Simulation summary

compound	symmetry	system	functional	remark	result
ordered In<sub>0.75</sub>Ga<sub>0.25</sub>As<sub>0.75</sub>P<sub>0.25</sub>	Amm2	-	GGA-PBEsol	-	elastic Debye temperature 265.9 K
Hf<sub>3</sub>N<sub>2</sub>O<sub>3</sub>	Cmcm	+1.5% uniaxial strain along [001]	r2SCAN meta-GGA	-	lattice constant a 4.002 Å; lattice constant b 10.44 Å; lattice constant c 10.64 Å; density 9.132 g/cm³; mean distance to the nearest neighbour 2.078 Å; shortest distance from O to its first shell of neighbours 2.056 Å
manganese aluminum	Pm-3m	-	DFT-LDA	not the ground state	net moment 0.00 μB/atom
SnGePb<sub>3</sub>	R3m	-	PET-OMat-S (machine-learned potential)	without LO-TO splitting	top optical phonon 183 cm-1
CuBiS<sub>2</sub>	P3m1	at 4 GPa	GGA-PBEsol	-	density of states within about 0.2 eV of the Fermi level 0.566 states/eV per atom; mean Fermi velocity 4.225 10⁵ m/s
Pb<sub>2</sub>SnSe<sub>3</sub>	I4/mmm	-	PET-OMat-S (machine-learned potential)	-	volume 29.3 Å³/atom
ZrRuSiN	R3m	-	DFT-LDA	-	volume 13.7 Å³/atom
aluminum fluoride	Pm-3m	-1% biaxial strain in the (001) plane	GGA-PBEsol	-	energy relative to the unstrained cell 2.899 meV/atom; mean in-plane stress, positive in tension -3.638 GPa
Tl<sub>2</sub>Cr<sub>3</sub>TaO<sub>8</sub>	R-3m	-	PBE+U	-	largest spin moment on one atom 3.120 μB
V<sub>2</sub>NbTa<sub>2</sub>C<sub>5</sub>	Immm	-	GGA-PBE	-	longest distance from V to its first shell of neighbours 2.192 Å
ordered CuIn<sub>0.5</sub>Al<sub>0.5</sub>O<sub>2</sub>	C2/m	-1.6% uniaxial strain along [010]	DFT-LDA	-	theoretical band gap 1.06 eV
CoNiAl<sub>2</sub>	P4/mmm	at 8 GPa	DFT-LDA	-	change in volume -3.675 %